Compound	Space group	Method	Result
Al1 Ca1 Pt1 Sr1	R3m	PBEsol	⟨ρλ⟩ (orientational average) 15.51 10⁻¹⁶ Ω m²; ρλ figure of merit for basal-plane transport 13.82 10⁻¹⁶ Ω m²; bulk resistivity × MFP, c direction 20.52 10⁻¹⁶ Ω m²; Poisson's ratio (Hill) 0.373; longitudinal wave speed cL in a polycrystal 2.860 km/s; transverse sound velocity vt of the polycrystalline aggregate 1.288 km/s
Nb1 Ta1 Zr1	I4mm	PBEsol	⟨ρλ⟩ (orientational average) 6.772 10⁻¹⁶ Ω m²; ρλ figure of merit for basal-plane transport 5.902 10⁻¹⁶ Ω m²; bulk resistivity × MFP, c direction 9.605 10⁻¹⁶ Ω m²; Poisson's ratio (Hill) 0.358; longitudinal wave speed cL in a polycrystal 4.352 km/s; transverse sound velocity vt of the polycrystalline aggregate 2.046 km/s
HfVAl2	I4/mmm	PBEsol	⟨ρλ⟩ (orientational average) 11.99 10⁻¹⁶ Ω m²; ρλ figure of merit for basal-plane transport 11.92 10⁻¹⁶ Ω m²; bulk resistivity × MFP, c direction 12.13 10⁻¹⁶ Ω m²; Poisson's ratio (Hill) 0.296
Au2 P1 Sr1	I-4m2	PBEsol	⟨ρλ⟩ (orientational average) 19.53 10⁻¹⁶ Ω m²; ρλ figure of merit for basal-plane transport 22.84 10⁻¹⁶ Ω m²; bulk resistivity × MFP, c direction 15.14 10⁻¹⁶ Ω m²; Poisson's ratio (Hill) 0.392